Calculated properties

Compound, Space group, System, Functional, Result, experiment
Sr2HfSnO6, I4/m, -, SevenNet-0 (machine-learned potential), lowest optical phonon at the zone centre (negative if imaginary) -79.98 cm⁻¹, -
AgCuCl2, P3m1, +1.2% biaxial strain in the (0001) plane, MACE-MPA-0+D3(BJ) (machine-learned potential), lowest optical phonon at the zone centre (negative if imaginary) 20.40 cm⁻¹, -
Ce2AuO4, I4/mmm, -, SevenNet-l3i5 (machine-learned potential), lowest optical phonon at the zone centre (negative if imaginary) -149.9 cm⁻¹, -
AlAs, P6_3mc, on the lattice of AlP, GGA-PBEsol, lowest optical phonon at the zone centre (negative if imaginary) 45.06 cm⁻¹; mean electronic relative permittivity 9.184, "unstrained AlAs (sphalerite, F-43m): electronic permittivity = 8.16 (extrapolated to high frequency)"
Ni2PCl, P-4m2, -, PET-OMat-S (machine-learned potential), lowest optical phonon at the zone centre (negative if imaginary) 111.7 cm⁻¹, -
B2 NiAl, Pm-3m, +1.6% biaxial strain in the (111) plane, GGA-PBE, lowest optical phonon at the zone centre (negative if imaginary) 270.7 cm⁻¹, -
GeSSe, -, "free-standing 2D crystal, +2.4% uniaxial strain in its plane, at right angles to a shortest lattice vector, other dimensions held", GGA-PBE, lowest optical phonon at the zone centre (negative if imaginary) 124.2 cm⁻¹, -
WMoO6, P4/nmm, -, GGA-PBEsol, lowest optical phonon at the zone centre (negative if imaginary) -452.9 cm⁻¹, -